DFT-LDA run on GeSc₂Se₂Te₂ (space group R-3m, rhombohedral) finished: formation enthalpy = -0.6 eV per atom
GGA-PBEsol run on ZrTiPd₂Si₂ (space group R3m, rhombohedral), biaxial ε∥ = +1.6%, (11-20) plane finished: theoretical VBM–CBM gap = 0.6 eV
GGA-PBEsol run on W₂Co₃Ag₃ (space group Amm2, orthorhombic), under an applied pressure of 5 GPa finished: density of states within about 0.2 eV of the Fermi energy = 0.994 states/eV per atom
GGA-PBEsol run on Y₅Lu₃Sb₈ (space group R-3m, rhombohedral), lattice parameters set to Y₅Sc₃Sb₈ values finished: theoretical VBM–CBM gap = 0.0 eV
r²SCAN run on zinc blende SiSn finished: absorption edge at α = 10 μm⁻¹ = 1.777 eV, reflectivity R(λ = 589 nm) = 47.07 %, real refractive index (589 nm) = 4.798, absorption index k at 589 nm = 1.627, real refractive index (193 nm) = 0.720, absorption index k at 193 nm = 2.354
r²SCAN run on Mg₂Co₂Pb (space group P4/mbm, tetragonal) finished: density of states within about 0.2 eV of the Fermi energy = 0.702 states/eV per atom, degree of spin polarisation around EF = -42.67 %, highest spin moment of any atom = 1.621 μ_B
SevenNet-l3i5 (machine-learned potential) run on CdGeTeO₆ (space group P312, trigonal) finished: elastic constant C44 = 30.65 GPa, ν_VRH = 0.315, speed of sound (longitudinal, polycrystalline) = 5.361 km/s, aggregate shear-wave velocity VS = 2.787 km/s, elastic-constant Debye temperature TD = 399.3 K
r²SCAN run on CdBe₃S₃Te (space group R3m, rhombohedral) finished: average volume per atom = 19 Å³ per atom
HSE run on HfNi₃ (space group Pmmn, orthorhombic) (remark: without LO-TO splitting) finished: top zone-centre optical mode = 260 1/cm
r²SCAN run on TaW₅ (space group C2/m, monoclinic) finished: formation enthalpy = -0.1 eV per atom
HSE run on Ba₂TlSbO₆ (space group Fm-3m, cubic), biaxial ε∥ = -3%, (001) plane finished: theoretical VBM–CBM gap = 1.5 eV
HSE06+D3 run on C₂H₆Zn (space group P2₁/c, monoclinic), under an applied pressure of 3 GPa (remark: doubtful) finished: hole conductivity effective mass (directional harmonic mean) = 1.706 m0